Computed values

crystal; symmetry; system; method; remark; result
amorphous ZrF4; -; reaction Zr(acac)* + F* + Hacac(g) → Zr(acac)2* + HF(g) at a top Zr atom (originally bonded to 6 F), 1.39 nm² cell; r²SCAN+rVV10; "not checked against measurements; a state may be metastable; crowded by its periodic images; one site of one small amorphous model"; reaction energy of the ligand uptake step -0.54 eV
adsorbed CH3 on Co/Si-terminated CoSi2(110); -; -; detailed balance with unit sticking on rev-vdW-DF2; this method missed its lab check on binding energies; "base-10 logarithm of the desorption rate constant in s⁻¹ at 200 °C -6.7; base-10 logarithm of the desorption rate constant in s⁻¹ at 300 °C -2.7; base-10 logarithm of the desorption rate constant in s⁻¹ at 400 °C 0.1"
a single Au adatom on bare NiSi(010), in the setting Pnma, whose b is the shortest axis; -; including any reaction with the surface; RPBE; "the same calculation in r2SCAN+rVV10 missed its lab check; it reacts with the surface, and a lower structure may well be missing; the thin slab distorts; the surface is metastable, as it has a lower form"; binding energy relative to the free atom (positive = bound) 3.00 eV
[WOF4(OH)]⁻ in aqueous solution; -; octahedral, singlet; ωB97M-V/SMD//B3LYP-D4 with 12 explicit outer waters; -; total IAO charge on the outer water molecules -0.05 e
bare Ru(0001); -; "In atom (in C2H6In; bonded to 2 C, and to 3 Ru of the surface) of the adsorbed product of the step InMe3 → InMe2* + Me*, coverage 0.99 per nm²"; PBEsol ΔSCF on r²SCAN+rVV10 geometries; "not checked against measurements; the product may have lower forms"; core-level In 3d5/2 binding-energy shift (relative to In bonded to 3 C in gaseous InMe3, after adding the adsorbate-free surface's work function) -1.87 eV
an O vacancy near the interface of HfO2/SiO2 on Si0.75Ge0.25(001) strained to Si; -; 0.7 Å into the amorphous SiO2 from interface 1, the upper (001) face of Si0.75Ge0.25 against SiO2, total charge 0, reaction: Si-Si + H2 → Si-H + H-Si; RPBE + transition-state theory with a kT/h prefactor; "one path at one site in one model; not checked against measurements"; "log10 k_−1 (k_−1 in s⁻¹, reverse step, ZPE-corrected) at 125 °C -13.6; log10 k_−1 (k_−1 in s⁻¹, reverse step, ZPE-corrected) at 400 °C -2.5"
surface reaction CH2C(O)CHC(CH2)O_ads → CH2C(O)CHC(CH)O_ads + H_ads on single-crystal Rh(211); -; -; optB88-vdW//rev-vdW-DF2; not checked against measurements; reaction energy relative to isolated adsorbed species, without coadsorbate interactions 0.03 eV
hydroxylated wurtzite ZnO(0001), with 5.6 bridging OH per nm²; -; reaction O-H* + In(NMe2)3 → O-In(NMe2)2* + HNMe2 (first ligand exchange), 1.08 nm² cell; r²SCAN+rVV10; "this method missed its lab check on barriers; the polar slab has an unscreened field"; "activation energy with respect to the adsorbed reactant 0.59 eV; ΔE‡ measured from the infinitely separated reactants -2.65 eV; barrier for the back reaction of the adsorbed products 0.41 eV; maximum uphill energy along the full pathway through desorption, from any state to any later one 0.83 eV"
cubic tantalum (Ta); Im-3m, cubic; freestanding (100) thin film (t = 1.16 nm), 7 atomic layers; RPBE on rescaled r²SCAN geometries; not checked against measurements; "per-atom excess energy E_exc vs. bulk (0 K) 0.469 eV/atom; energy relative to bulk, normalised to the nominal surface area (T = 0 K) 2.36 J m⁻²"
single molybdenum atom on the (100) face of niobium; -; -; transition-state theory on r²SCAN+rVV10; this method missed its lab check on barriers; "site-to-site jump frequency per path along the easiest direction at 25 °C 1.3e-08 s⁻¹; site-to-site jump frequency per path along the easiest direction at 100 °C 0.00017 s⁻¹; site-to-site jump frequency per path along the easiest direction at 250 °C 8.9 s⁻¹; site-to-site jump frequency per path along the easiest direction at 400 °C 3700 s⁻¹"
free-standing HfO2 slab (parent phase: monoclinic P21/c, orientation: (110), cation layers: 3); -; bare; HSE06 on r²SCAN+rVV10 geometries; "not checked against measurements; it may have no barrier to the lower form; only metastable; the k-mesh can miss a band edge"; "depth of the valence band maximum below the higher of the two surface vacuum levels 6.20 eV; depth of the valence band maximum below the lower of the two surface vacuum levels 6.07 eV; electron affinity of the surface with the higher vacuum level 1.81 eV; electron affinity of the surface with the lower vacuum level 1.69 eV; theoretical bandgap (counting any surface states) 4.4 eV"
alpha-gallium oxide; -; substitutional fluorine impurity at the oxygen site (F_O), charge +1, no free-carrier scattering, 1e20 defects/cm³; r²SCAN + T-matrix and Boltzmann transport; "this method missed its lab check on dopants that give free carriers; the defect's scattering is probably a little low"; "average phonon-defect scattering rate at 1.5 THz 0.29 ns⁻¹; average phonon-defect scattering rate at 2 THz 1.0 ns⁻¹; average phonon-defect scattering rate at 3 THz 5.9 ns⁻¹; average phonon-defect scattering rate at 4 THz 22 ns⁻¹; average phonon-defect scattering rate at 6 THz 25 ns⁻¹; average phonon-defect scattering rate at 8 THz 46 ns⁻¹"
gaseous IrI; -; name: iridium monoiodide; ωB97M-V//ωB97X-D3(BJ); "not checked against measurements; includes a large, rough spin-orbit shift; probably a little low, as the bonds to iodine come out too short"; vertical electron affinity 1.70 eV
tetragonal Pd2LuSi2; I4/mmm, tetragonal; -; r²SCAN; not checked against measurements; "a-axis ρ₀λ figure of merit in the constant-mean-free-path approximation 14.5 ×10⁻¹⁶ Ω m²; ρ₀λ product along c (constant mean free path approximation) 7.48 ×10⁻¹⁶ Ω m²; direction-averaged ρ₀λ product (constant mean free path approximation) 11.0 ×10⁻¹⁶ Ω m²"
amorphous In-Ga-Zn oxide (In:Ga:Zn = 1:3:2); -; "Zn atom (with a share of the trapped electrons; neighbours O at 1.94 and 1.98 Å; nearest metal Ga at 2.43 Å; 1.22 Å from the defect) at an O vacancy holding one H (charge -1; as H on metal; the missing O was bonded to 2 Ga and 1 Zn; nearest metals Zn at 1.2 Å, Ga at 1.8 Å, Ga at 2.2 Å, Zn at 3.1 Å and Zn at 3.6 Å)"; HSE06 on r²SCAN geometries; "such values missed their lab check; a learned potential made the glass; metals trap two of the electrons, and in HSE06 such forms are almost never as stable as charge +1; includes a lasting rearrangement of the glass"; "zinc-67 quadrupolar coupling C_Q 45.9 MHz; asymmetry ηQ of the quadrupole coupling tensor 0.27"
the reaction CH3C(CH)N* + O* → CH3C(C)N* + OH* on Mo(321); -; -; rev-vdW-DF2; -; "breaking C-H bond distance at the TS 1.52 angstrom; length of the forming H-O bond in the transition state 1.18 angstrom; abs(ν_imag) at the TS, rigid slab 1310 cm^-1; Q_ads^TS (Bader, net) -2.34 e; ZPE correction to the forward barrier -0.15 eV"